Computed values

Compound; Symmetry; Case; Theory; Remark; Result
La1 Mg2 N4 Ta1; Pmn21; n-type carriers; HSE06+SOC; -; "thermopower at 300 K for a doping level of 1e+18 cm⁻³ -411 uV/K; thermopower at 300 K for a doping level of 1e+19 cm⁻³ -219 uV/K; thermopower at 300 K for a doping level of 1e+20 cm⁻³ -71 uV/K"
Ag2MgTiSe4; I-4; electrons; r²SCAN+SOC; The undoped crystal's own electrons and holes change the coefficient by 10 μV/K or more up to 10¹⁸ per cm³ at 900 K, and the second set's often at heavier doping and lower temperature too. Those values hang on the gap, and on giving electrons and holes the same relaxation time. r2SCAN usually makes a gap too narrow. HSE06 gives these bands a gap of 2.02 eV; "thermopower at 300 K for a doping level of 1e+18 cm⁻³ -610 uV/K; thermopower at 300 K for a doping level of 1e+19 cm⁻³ -413 uV/K; thermopower at 300 K for a doping level of 1e+20 cm⁻³ -227 uV/K; thermopower at 300 K for a doping level of 1e+21 cm⁻³ -73 uV/K"
CaRhF5; C2/c; electrons; HSE06+SOC; -; "thermopower at 300 K for a doping level of 1e+18 cm⁻³ -697 uV/K; thermopower at 300 K for a doping level of 1e+19 cm⁻³ -499 uV/K; thermopower at 300 K for a doping level of 1e+20 cm⁻³ -303 uV/K; thermopower at 300 K for a doping level of 1e+21 cm⁻³ -117 uV/K"
Au1 Ga1 Se2; P42/m; n-type carriers; HSE06+SOC; -; "thermopower at 300 K for a doping level of 1e+18 cm⁻³ -458 uV/K; thermopower at 300 K for a doping level of 1e+19 cm⁻³ -266 uV/K; thermopower at 300 K for a doping level of 1e+20 cm⁻³ -116 uV/K; thermopower at 300 K for a doping level of 1e+21 cm⁻³ -41 uV/K"
zinc oxysulfate; P21/m; p-type conduction; r²SCAN+SOC; -; "thermopower at 300 K for a doping level of 1e+18 cm⁻³ 618 uV/K; thermopower at 300 K for a doping level of 1e+19 cm⁻³ 420 uV/K; thermopower at 300 K for a doping level of 1e+20 cm⁻³ 229 uV/K; thermopower at 300 K for a doping level of 1e+21 cm⁻³ 72 uV/K"
Ag2 Ge1 O6 Te1; R3; p-type conduction; HSE06+SOC; -; "thermopower at 300 K for a doping level of 1e+18 cm⁻³ 739 uV/K; thermopower at 300 K for a doping level of 1e+19 cm⁻³ 541 uV/K; thermopower at 300 K for a doping level of 1e+20 cm⁻³ 343 uV/K; thermopower at 300 K for a doping level of 1e+21 cm⁻³ 153 uV/K"
Ir1 O6 Sc3; R-3; p-type conduction; r²SCAN+SOC; The holes are so heavy that they may hop rather than move in bands, which the calculation assumes; "thermopower at 300 K for a doping level of 1e+18 cm⁻³ 801 uV/K; thermopower at 300 K for a doping level of 1e+19 cm⁻³ 603 uV/K; thermopower at 300 K for a doping level of 1e+20 cm⁻³ 404 uV/K; thermopower at 300 K for a doping level of 1e+21 cm⁻³ 204 uV/K"
barium titanate; C2221; n-type carriers; HSE06+SOC; -; "thermopower at 300 K for a doping level of 1e+18 cm⁻³ -463 uV/K; thermopower at 300 K for a doping level of 1e+19 cm⁻³ -269 uV/K; thermopower at 300 K for a doping level of 1e+20 cm⁻³ -103 uV/K; thermopower at 300 K for a doping level of 1e+21 cm⁻³ -41 uV/K"